Q: What does r²SCAN+rVV10 give for AuCuZnAl [No. 216]?
A: The enthalpy of formation is -0.2 eV/atom.

Q: What does HSE06 hybrid DFT give for InYCu4 [No. 216]?
A: The calculated band gap E_g is 0.0 eV.